{"compound": "chalcopyrite CuBSe2", "system": "Zn substitutional on B, 1-in-8 replacement", "method": "PBEsol+D3", "remark": "doubtful: it includes the strain energy of another functional's geometry", "substitution energy [eV]": -0.24}
{"compound": "Pt5SSe8Te", "space_group": "P3m1", "system": "neutral Se antisite on the Pt site (site 1 of 5), supercell size: 45 atoms", "method": "r2SCAN+D3(BJ)", "average nearest-neighbor outward relaxation at the defect site [Å]": 0.138, "maximum host-atom displacement [Å]": 0.153}
{"compound": "MoSi2-type Ti2Pd", "system": "Ga substitutional on Pd, 1-in-9 replacement", "method": "N12", "remark": "doubtful: it includes the strain energy of another functional's geometry", "substitution energy [eV]": 0.27}
{"compound": "Mg6CuZn", "space_group": "I4/mmm", "system": "(100)-oriented surface, thickness t = 8.8 Å", "method": "r²SCAN", "work function φ [eV]": 3.88}
{"compound": "Hf3Si", "space_group": "I4/mmm", "system": "(100)-oriented surface, thickness t = 8.2 Å", "method": "LDA", "work function φ [eV]": 3.58}
{"compound": "ZnCd3STe3", "space_group": "R3m", "method": "PET-OMat-S (machine-learned potential)", "polycrystalline transverse sound velocity [km s⁻¹]": 1.697, "Debye temperature (elastic) [K]": 178.7}
{"compound": "LaNbPO", "space_group": "P4/nmm", "system": "(100)-oriented surface, thickness t = 12.0 Å", "method": "MS0", "work function φ [eV]": 3.37}
{"compound": "Ti2MoAl", "space_group": "P4/mmm", "method": "rev-vdW-DF2", "density of states N(E) averaged over approximately EF ± 0.2 eV [states/eV per atom]": 0.680, "average band velocity magnitude at EF [10⁵ m/s]": 3.464}